DFT-r2SCAN gives PdCoS2 (P-6m2, no. 187) an E_f of -0.20 eV atom⁻¹. DFT-PBEsol predicts that Ga2MgTe4 (I422, no. 97) has a volume per atom of 28.4 A^3/atom. HSEsol predicts that CuSrOF (P4/nmm, no. 129) has a theoretical electronic band gap of 1.59 eV. DFT-r2SCAN gives As9Se4S2 (P-1, no. 2) an E_f of -0.02 eV atom⁻¹. PET-OMat-S (machine-learned potential) predicts that NiMnN2 (I-42d, no. 122) has a volume per atom of 9.9 A^3/atom. MACE-MPA-0 (machine-learned potential) predicts that GaHfMg2 (P4/mmm, no. 123) has a B0 of 66 GPa. DFT (LDA) gives Ru2AlLaO6 (R3, no. 146) (remark: doubtful: it includes the strain energy of another functional's geometry) an E_f of -2.24 eV atom⁻¹. r2SCAN+SOC predicts that Co2Ag2In3Sb3 (P3m1, no. 156) (at p = 2 GPa) has a theoretical electronic band gap of 0.00 eV. MS-B86bl gives Al2PdFe4 (R-3m, no. 166) (at p = 2 GPa) a net magnetic moment μ of 1.24 μB/atom. GW (G₀W₀@r2SCAN) gives OsSc2LiO6 (P21/c, no. 14) (+1.5% biaxial (001) strain at constant perpendicular cell length) a theoretical electronic band gap of 1.96 eV. DFT-HSE06 predicts that Y2ScInN4 (Pmmm) has an a of 3.362 angstrom, a cell parameter along the b axis of 4.721 angstrom, a c-axis length of 6.702 angstrom, a mass density of 6.145 g/cm^3 and a mean nearest-neighbour (NN) spacing of 2.343 angstrom. DFT-HSE06 predicts that Ni2USi2 (P4/nmm, no. 129) has a net magnetic moment μ of 0.45 μB/atom.